First-principles data

Task: estimate the GGA-PBE result for the (110) surface of Mg2SO (P4/mmm) (9.7 Å film).
Answer: surface energy -0.03 J/m²

Task: estimate the EAM (force field) result for the (10-10) surface of hcp Al (P63/mmc) (12.3 Å film).
Answer: surface energy 0.93 J/m²
Experimentally, Al (Fm-3m) has a mean surface energy of 0.98 J/m².

Q: What does GGA-PBEsol give for the (001) surface of δ′-Ti2N (I41/amd) (4.4 Å film)?
A: The surface energy is 1.96 J/m².

Q: What does PW91 give for the (0001) face of CaMg2Bi2 (P-3m1, No. 164) (7.6 Å film) (remark: doubtful: it includes the strain energy of another functional's geometry)?
A: The surface energy is 0.49 J/m².

Q: What does GGA-PBEsol give for the (010) face of FeB-type YPt (6.7 Å film)?
A: The surface energy is 1.50 J/m².

Task: estimate the PET-OMat-S (machine-learned potential) result for the (10-10) face of VNbC2 (R-3m, No. 166) (5.3 Å film).
Answer: surface energy 2.88 J/m²

Q: What does MACE-MPA-0 (machine-learned potential) give for the (001) surface of LiAlO2 (P41212) (4.7 Å film)?
A: The surface energy is 1.53 J/m².

Task: estimate the GGA-PBE result for the (11-20) face of Cd2ZnSTe2 (P3m1, No. 156) (6.5 Å film) (remark: doubtful: it includes the strain energy of another functional's geometry).
Answer: surface energy 0.23 J/m²

Q: What does GGA-PBEsol give for the (100) face of Si2CN4 (Aea2, No. 41) (13.8 Å film)?
A: The surface energy is 1.32 J/m².

Task: estimate the GGA-PBE result for the (010) face of Ta2O5 (Cmmm, No. 65) (6.6 Å film).
Answer: surface energy 0.64 J/m²

Task: estimate the r²SCAN result for the (010) face of HfO2 (Pca21, No. 29) (15.0 Å film).
Answer: surface energy 2.16 J/m²

Task: estimate the GGA-PBEsol result for the (11-20) face of GaAl2AsSb2 (P3m1, No. 156) (8.6 Å film) (remark: doubtful: it includes the strain energy of another functional's geometry).
Answer: surface energy 0.60 J/m²

Task: estimate the GGA-PBEsol result for the (001) face of orthorhombic MoGe2 (12.8 Å film).
Answer: surface energy 2.44 J/m²

Q: What does GGA-PBEsol give for the (10-10) face of B4 ZnO (5.7 Å film) (remark: doubtful: it includes the strain energy of another functional's geometry)?
A: The surface energy is 1.10 J/m².

Task: estimate the GGA-PBE result for the (11-20) face of InGa2AsSb2 (P3m1, No. 156) (4.4 Å film).
Answer: surface energy 0.29 J/m²

Task: estimate the r²SCAN result for the (010) face of ordered AlAs0.5P0.5 (Pmc21, No. 26) (13.6 Å film) (remark: doubtful: it includes the strain energy of another functional's geometry).
Answer: surface energy 0.81 J/m²